Simulation summary

Q: What does PET-MAD-S 1.6 (machine-learned potential) give for the Au-Cu-Sn compound Au$_{5}$Cu$_{3}$Sn$_{8}$ in #10?
A: The incompressibility is 81 GPa.

Q: What does LDA give for the hafnium titanium oxide HfTiO$_{4}$ in #11 (remark: doubtful)?
A: The electron effective mass m* is 2.69 m_e.